## monoclinic InSiSe3 [No. 12], vacant selenium site (Va_Se), 4i position, fractional coordinates 0.31, 0, 0.39
r2SCAN+rVV10 with HSE06 band edges results
remark: further charges may be stable; From another starting structure this defect rearranged the whole cell, so a lower form exists, its energies are upper limits, and its levels may be wrong
unpaired electrons (charge +2): 0.00
unpaired electrons (charge +1): 1
unpaired electrons (charge 0): 0.00

## orthorhombic Bi3B5O12 [No. 62], vacant oxygen site (Va_O), on the 4c site with fractional coordinates (0.34, 0.25, 0.15)
r2SCAN+rVV10 with HSE06 band edges results
unpaired electrons (charge +2): 0.00
unpaired electrons (charge 0): 0.00
unpaired electrons (charge -1): 1
unpaired electrons (charge -2): 0.00

## monoclinic CuBSeS [No. 9], sulfur antisite on the boron site (S_B)
r2SCAN with HSE06 band edges results
remark: further charges may be stable
unpaired electrons (charge 0): 1
unpaired electrons (charge -1): 0.00
unpaired electrons (charge -2): 1
unpaired electrons (charge -3): 0.00

## sillimanite (Al2SiO5), nitrogen dopant on an oxygen site (N_O), on the 8d position, fractional coordinates 0.22, 0.01, 0.87
r2SCAN with HSE06 band edges results
remark: further charges may be stable
unpaired electrons (charge 0): 1
unpaired electrons (charge -1): 0.00